Formula & Symmetry & Functional & Result \\
\hline
Ta$_{5}$Fe$_{4}$P$_{4}$ & I4/m, No. 87 & r²SCAN & 5d-projected electron count per Ta site in the occupied bands 4.2; centroid of the occupied Ta 5d PDOS (E$_{F}$ = 0) -3.36 eV; 3d-projected electron count per Fe site in the occupied bands 6.8; centroid of the occupied Fe 3d PDOS (E$_{F}$ = 0) -2.68 eV; 3p-projected electron count per P site in the occupied bands 3.7; centroid of the occupied P 3p PDOS (E$_{F}$ = 0) -5.87 eV \\
Ba$_{5}$HfN$_{4}$F$_{2}$ & Amm2, No. 38 & r²SCAN & 5p-projected electron count per Ba site in the occupied bands 5.9; centroid of the occupied Ba 5p PDOS (E$_{VBM}$ = 0) -12.81 eV; 5d-projected electron count per Hf site in the occupied bands 2.5; centroid of the occupied Hf 5d PDOS (E$_{VBM}$ = 0) -1.94 eV; 2p-projected electron count per N site in the occupied bands 4.5; centroid of the occupied N 2p PDOS (E$_{VBM}$ = 0) -1.25 eV \\
TlNp$_{6}$O$_{18}$ & P1, No. 1 & r2SCAN+U & 6s-projected electron count per Tl site in the occupied bands 1.9; centroid of the occupied Tl 6s PDOS (E$_{VBM}$ = 0) -3.16 eV; 6p-projected electron count per Tl site in the occupied bands 0.3; centroid of the occupied Tl 6p PDOS (E$_{VBM}$ = 0) -2.74 eV; 6d-projected electron count per Np site in the occupied bands 1.5; centroid of the occupied Np 6d PDOS (E$_{VBM}$ = 0) -3.75 eV \\
CaFeSi$_{3}$ & I4mm, No. 107 & r²SCAN & 3d-projected electron count per Fe site in the occupied bands 7.2; centroid of the occupied Fe 3d PDOS (E$_{F}$ = 0) -1.64 eV; 3p-projected electron count per Si site in the occupied bands 3.0; centroid of the occupied Si 3p PDOS (E$_{F}$ = 0) -3.59 eV \\